Computed values

Compound  Symmetry  System  Method  Result
CsInBiH  P3m1  -1% biaxial strain in the (0001) plane  r2SCAN  median ħω of optical transitions 2.674 eV; strain energy 1.322 meV atom⁻¹; ⟨σ∥⟩ (tension positive) -0.572 GPa
Mg2SeS  Pmc21  -  G0W0+BSE  median ħω of optical transitions 6.208 eV
orthorhombic Ag1 Al2 Li1 Se8 Sn2  Imm2, #44  +1.5% [001] uniaxial strain, lateral dimensions fixed  r2SCAN  median ħω of optical transitions 4.612 eV; strain energy 1.151 meV atom⁻¹; uniaxial stress (tension positive) 1.113 GPa
monoclinic Al1 La1 Se2  Cm, #8  at 3 GPa  PBEsol  median ħω of optical transitions 2.268 eV
monoclinic Cd1 Ge1 O4 Zn1  P2/m, #10  -  r2SCAN  median ħω of optical transitions 9.312 eV
trigonal ordered AgIn0.5Ga0.5O2  P-31m, #162  -  M06-HF  median ħω of optical transitions 16.45 eV
orthorhombic Cd1 O8 Sn1 Zn5  Immm, #71  -  PBEsol  median ħω of optical transitions 7.038 eV
cubic Kr  Im-3m, #229  -  G0W0+BSE  median ħω of optical transitions 13.53 eV
trigonal Al1 Cu1 O8 W2  P-3m1, #164  -  PBEsol  median ħω of optical transitions 6.955 eV
orthorhombic Ba2 Bi1 O9 Pb2 Sc1  Cmmm, #65  -  PBEsol  median ħω of optical transitions 5.013 eV
cubic Fe1 H6 Mg2  Fm-3m, #225  -  HSE06+BSE  median ħω of optical transitions 8.002 eV
orthorhombic Ag2 As1 F5 O1  Imm2, #44  +2% (001) biaxial strain  r2SCAN  median ħω of optical transitions 10.56 eV; strain energy 2.450 meV atom⁻¹; ⟨σ∥⟩ (tension positive) 1.470 GPa